Calculated properties

At the DFT-r2SCAN level, Si substituting for Al at the Σ9 (221)[1-10] symmetric tilt grain boundary in CsCl-type RuAl (one solute atom per 0.80 nm²) (remark: not checked against measurements) shows a lowest segregation energy, referenced to a substitutional site in bulk RuAl (negative values favour segregation) of -0.32 eV.